According to DFT-PBEsol, ScNbSi2 (Pmn21, #31) (-2.4% isotropic strain within the (010) plane) has a cell volume per atom of 15.7 Å³ per atom.
According to DFT-PBEsol, InBAsSb (Pmm2) (+0.5% biaxial strain in the (001) plane) has a lattice parameter a of 3.446 Å, a cell length b of 4.068 Å, a cell parameter along the c axis of 6.381 Å, a density ρ of 5.984 g/cm³, an average nearest-neighbor distance of 2.283 Å and a shortest B–neighbor distance in the first coordination shell of 2.072 Å.